Simulation summary

amorphous SiO2 with 4.1 OH per 100 Å² of surface, reaction [C4H10O3P]* + Mo(cht)(CO)3 → [C4H10O3P]Mo(cht)(CO)2* + CO (Mo(cht)(CO)3 = tricarbonyl(cycloheptatriene)molybdenum) at a full inhibitor layer of butylphosphonic acid (bound by BuPO3H2 + OH* → PC4H10O3* + H2O; 3.4 per nm²), 1.45 nm² cell, gas at 10 Pa; transition-state theory on ωB97M-V//r2SCAN+rVV10 (remark: not checked against measurements; one patch of a glass that a learned potential made; the separated products may be too high; the slab has a lower form; with estimated vibrations); Arrhenius activation energy for product desorption into the gas phase at 250 °C: 0.73 eV; base-10 logarithm of the product desorption rate constant in s⁻¹ at 250 °C: 8.1
amorphous Si3N4 with 4.3 NH2 and 4.3 NH per nm², reaction C5H7O2* + H2O → Hacac + OH* at a full inhibitor layer of acetylacetone (enol) (bound by Hacac + NH2* → C5H7O2* + NH3; 3.4 per nm²), 1.16 nm² cell, gas at 10 Pa; transition-state theory on optB88-vdW//r2SCAN+rVV10 (remark: r2SCAN+rVV10 missed its lab check on layers' densities and losses; its edge-sharing tetrahedra may be unusually reactive; one patch of a glass that a learned potential made; the slab has a lower form); Arrhenius activation energy for product desorption into the gas phase at 250 °C: 0.70 eV; base-10 logarithm of the product desorption rate constant in s⁻¹ at 250 °C: 11.0